| Compound | Space group | Case | Method | Remark | Formation energy [eV per atom] | measured |
|---|---|---|---|---|---|---|
| V5Pt | Cmmm, no. 65 | - | DFT-PBEsol | - | -0.29 | - |
| Cr3Fe3N2 | P312, no. 149 | 2 + 2 superlattice | MACE-MPA-0 (machine-learned potential) | - | -0.15 | - |
| ordered Hg0.75Zn0.25Se0.25S0.25Te0.5 | P3m1, no. 156 | 1 + 1 superlattice | SCAN | - | -0.24 | - |
| V3Mo3Si2 | R32, no. 155 | 1 + 1 superlattice | DFT-r2SCAN | - | -0.52 | - |
| ordered NbCo2Al0.5Ga0.5 | P4/mmm, no. 123 | 1 + 1 superlattice | WC | - | -0.41 | - |
| MoPt3 | Pm-3m, no. 221 | - | RPA@PBEsol | doubtful: it includes the strain energy of another functional's geometry | -0.14 | - |
| InVO4 | I4_1/a, no. 88 | - | vdW-DF-cx | doubtful: it includes the strain energy of another functional's geometry | -2.20 | - |
| TaWRu4In2 | R-3m, no. 166 | 1 + 1 superlattice | PET-OMat-S (machine-learned potential) | - | -0.09 | - |
| MgSiAsP | I2_12_12_1, no. 24 | 1 + 1 superlattice | DFT-HSE06 | - | -0.45 | - |
| Hf2O | P-3m1 | - | DFT-HSE06 | doubtful: it includes the strain energy of another functional's geometry | -1.83 | - |
| IrPtSi2 | P21/c | 2 + 2 superlattice | DFT-r2SCAN | - | -0.78 | - |
| YGe2 | I4_1/amd, no. 141 | - | mBEEF | doubtful: it includes the strain energy of another functional's geometry | -0.56 | - |
| Ti2W2Co2CuAg | Pm, no. 6 | 1 + 1 superlattice | DFT-r2SCAN | - | 0.19 | - |
| TaNbIr6 | P-6m2 | 1 + 1 superlattice | DFT-r2SCAN | - | -0.71 | - |
| MnRuP4 | P2/m, no. 10 | - | DFT-PBEsol | - | -0.61 | - |
| Ba2CuAgSb2 | P-3m1, no. 164 | 2 + 2 superlattice | DFT-PBEsol | - | -0.74 | - |
| Hf3Ti3Te4Se2 | R32, no. 155 | 1 + 1 superlattice | mBEEF | doubtful: it includes the strain energy of another functional's geometry | -0.80 | - |
| IrFe2Co2Ni | P2_1, no. 4 | 2 + 2 superlattice | PET-OMat-S (machine-learned potential) | - | 0.01 | - |
| VPdIr2Pt2 | C2/m | 1 + 1 superlattice | DFT-r2SCAN | - | -0.16 | - |
| Ta2Zn3Pt3 | Pmc2_1, no. 26 | 2 + 2 superlattice | r2SCAN+SOC | - | -0.32 | - |
| L12 Ni3Ge | - | - | RPA@r2SCAN | - | -0.26 | formation enthalpy = -117 kJ/mol |
| Pd3AuIn | C2/c, no. 15 | - | MACE-MPA-0 (machine-learned potential) | - | -0.36 | - |
| PtAg5 | P4/mmm | - | DFT (LDA) | doubtful: it includes the strain energy of another functional's geometry | 0.04 | - |
| LiCuAl2S4 | I-4 | - | DFT-r2SCAN | - | -1.24 | - |